Simulation summary

transition-state theory on r²SCAN+rVV10 gives the etch step (*Ge)3GeF + NH3(g) → (*Ge)3Ge(NH2) + HF(g) (NH3 replacing F) on Ge(111), with one F on each top Ge atom (1.25 nm² cell) (remark: this method missed its lab check on barriers; the products lie above the transition state; the saddle may be that of another motion) a log10 of the rate per vacant site in s⁻¹ for barrier crossing from the gas phase, 1 Torr and 250 °C of 3.8, a log10 of the rate per vacant site in s⁻¹ for barrier crossing from the gas phase, 1 Torr and 600 °C of 3.0, a decadic logarithm of the reaction rate constant in s⁻¹ for an intermediate passing over the barrier at 25 °C of 4.0, a decadic logarithm of the reaction rate constant in s⁻¹ for an intermediate passing over the barrier at 250 °C of 7.8 and a decadic logarithm of the reaction rate constant in s⁻¹ for an intermediate passing over the barrier at 600 °C of 9.8. transition-state theory on ωB97M-V//r²SCAN+rVV10 with a CCSD(T) cluster correction gives the ligand transfer F* + GaCl3 → Cl* + GaFCl2, which hands Cl to a top Si atom (originally bonded to 3 O and 1 F) on am-SiO2 with 4.1 F per nm² of surface (1.45 nm² surface cell) (remark: r2SCAN+rVV10 missed its lab check on barriers; one patch of a glass that a learned potential made; the products lie above the transition state; the surface is metastable, as it has a lower form) a log10 of the rate per vacant site in s⁻¹ for barrier crossing from the gas phase, 1 Torr and 150 °C of -8.7, a log10 of the rate per vacant site in s⁻¹ for barrier crossing from the gas phase, 1 Torr and 250 °C of -6.9, a log10 of the rate per vacant site in s⁻¹ for barrier crossing from the gas phase, 1 Torr and 350 °C of -5.6, a log10 of the surface reaction rate constant in s⁻¹ at 150 °C, from the adsorbed state of -4.3, a log10 of the surface reaction rate constant in s⁻¹ at 250 °C, from the adsorbed state of -1.3 and a log10 of the surface reaction rate constant in s⁻¹ at 350 °C, from the adsorbed state of 0.8. transition-state theory on RPBE//r²SCAN+rVV10 gives the etch step (*Si)2(*SiH)Si• + CH3F(g) → (*Si)2(*SiH)SiF + CH3(g) (the dangling bond taking F from CH3F) on (2×1)-reconstructed Si(100) surface with each dimer atom capped by a single H (1.18 nm² surface cell) (remark: r2SCAN+rVV10 missed its lab check on barriers; semilocal DFT tends to lower or remove radicals' barriers) a base-10 logarithm of the reaction rate in s⁻¹ per unoccupied site, starting from the gaseous reactant at 1 Torr and 25 °C of -11.3, a base-10 logarithm of the reaction rate in s⁻¹ per unoccupied site, starting from the gaseous reactant at 1 Torr and 250 °C of -4.8 and a base-10 logarithm of the reaction rate in s⁻¹ per unoccupied site, starting from the gaseous reactant at 1 Torr and 600 °C of -1.0. transition-state theory on HSE06-D3(BJ)//r²SCAN+rVV10 with a CCSD(T) cluster correction gives the etch step (*N)SiF3 + H2O(g) → *NH + SiF3(OH)(g) (H2O breaking the last Si-N back bond; once the site has reacted with 2 HF) on β-Si3N4(0001) with 6.0 F and 6.0 NH per nm² (1.50 nm² cell) (remark: r2SCAN+rVV10 missed its lab check on barriers) a base-10 logarithm of the reaction rate in s⁻¹ per unoccupied site, starting from the gaseous reactant at 1 Torr and 25 °C of -18.9, a base-10 logarithm of the reaction rate in s⁻¹ per unoccupied site, starting from the gaseous reactant at 1 Torr and 250 °C of -10.1, a base-10 logarithm of the reaction rate in s⁻¹ per unoccupied site, starting from the gaseous reactant at 1 Torr and 600 °C of -5.2, a log10 k (k in s⁻¹, reaction from the adsorbed state, 25 °C) of -15.8, a log10 k (k in s⁻¹, reaction from the adsorbed state, 250 °C) of -4.4 and a log10 k (k in s⁻¹, reaction from the adsorbed state, 600 °C) of 1.7.